DFT results

[r²SCAN] SrRhIrSn2 in P4/nmm: volume = 22.2 A^3/atom
[r²SCAN] Na2YbP2O7 in P-1: volume = 13.3 A^3/atom
[HSE06] Ho2Au5F21 in P-1 (remark: 4f levels left out): theoretical VBM–CBM gap = 4.02 eV
[r²SCAN+rVV10] Ag4Ge2Te5 in R-3m: formation enthalpy = 0.02 eV/atom
[r²SCAN] HoPt2In in P63/mmc: volume = 19.9 A^3/atom
[r²SCAN+rVV10] C38H8F20Mo2N2O8 in P-1: CBM effective mass = 30.00 m0
[r²SCAN] V6Mo5As in Immm: arsenic 4p occupation number per atom = 3.7, As 4p-band center vs. E_F (occupied states) = -5.04 eV
[r²SCAN] ScZr5 in P-62m: formation enthalpy = -0.01 eV/atom
[r²SCAN+rVV10] Ba2Au4GeSb3 in P-4m2: mean Bader charge on barium atoms = 1.33 e, mean Bader charge on gold atoms = -0.75 e, mean Bader charge on germanium atoms = 0.07 e, mean Bader charge on antimony atoms = 0.09 e
[r²SCAN] SrZnIO6 in P312: I–O nearest-neighbor distance = 1.88 angstrom, Zn–O nearest-neighbor distance = 2.04 angstrom, Sr–O nearest-neighbor distance = 2.53 angstrom
[r²SCAN] Pt8In2Bi in P4/mmm: density of states at the Fermi level = 0.46 per eV per atom
[r²SCAN+rVV10] RbTlHfS3 in P21/m: CBM effective mass = 0.93 m0
[r²SCAN] LaPuCd2Sb2O2 in P4mm: plutonium 5f occupation number per atom = 5.2, occupied Pu 5f band centre relative to the VBM = -1.20 eV, cadmium 4d occupation number per atom = 10, occupied Cd 4d band centre relative to the VBM = -9.51 eV, antimony 5s occupation number per atom = 1.7, occupied Sb 5s band centre relative to the VBM = -9.39 eV
[r²SCAN+U] In2AlCrO6 in R3: chromium 3d occupation number per atom = 4.1, occupied Cr 3d band centre relative to the VBM = -2.13 eV, oxygen 2p occupation number per atom = 5.0, occupied O 2p band centre relative to the VBM = -3.18 eV
[r²SCAN] Na3Tl3PdO8 in R-3m: valence-band hole effective mass within the ab plane = 1.4 m0
[r²SCAN] Ca2YPt4Ga3 in P-4m2: real part of the dielectric function at 633 nm = -6.2, ε″(633 nm) = 13
[r²SCAN with spin–orbit coupling] rutile germanium dioxide in P42/mnm: SOC-induced valence-band spin splitting = 0.00 meV, spin-splitting parameter α of the valence band = 0.00 eV Å, conduction-band spin splitting = 0.00 meV, CB spin-splitting coefficient α = 0.00 eV Å
[r²SCAN] Na3BP2O8 in C2/c: VB1–VB2 splitting = 0.00 eV
[r²SCAN+rVV10] PaO2Cl in Cmcm: E_above_hull = 0.0 meV per atom, cohesive energy per atom = 6.88 eV/atom, mass density = 6.35 g/cm^3, formation energy per atom including spin-orbit coupling = -3.435 eV/atom
[r²SCAN+rVV10] C18H14Cl4N2O6 in P-1: principal component of the electric field gradient at the nitrogen site = -2.69 ×10²¹ V/m², EFG asymmetry (N) = 0.52, N quadrupolar coupling magnitude = 1.33 MHz, frequency of the uppermost N NQR line = 1.17 MHz
[r²SCAN+U] GaTiF5 in C2/c: electron effective mass along [001] = 2.5 m0
[r²SCAN] MnCoPtZn in F-43m: unscreened plasma energy of the conduction electrons = 4.20 eV, first (lowest) plasmon energy = 14.16 eV, solar-weighted absorptance of an optically thick sample = 41 %, visible light transmission (VLT) through a 10 nm film = 21 %, average interband contribution to Im(ε) in the 800–2500 nm range = 31
[r²SCAN] Pd5CuGe in C2/c: germanium 4p occupation number per atom = 2.6, Ge 4p-band center vs. E_F (occupied states) = -4.49 eV
[r²SCAN] Li2BaCu2P2 in R-3m: C_abs/V of a small sphere in water (400–700 nm) = 10 μm²/μm³, C_abs/V of a small sphere in water (700–1350 nm) = 2.7 μm²/μm³